DFT results

AlGeTe3, neutral Al vacancy in a sheet, 40-atom cell by r²SCAN+D3(BJ) → work function 5.5 eV
La2NiAu2 (C2/m), (010) surface, 8.0 Å film by PBEsol → work function 3.3 eV
orthorhombic MoTa3(110) surface (Imma), 7.9 Å film by BEEF-vdW → work function 4.2 eV
HfAuN (Pmmn), (100) surface, 9.2 Å film by r²SCAN+SOC → work function 3.9 eV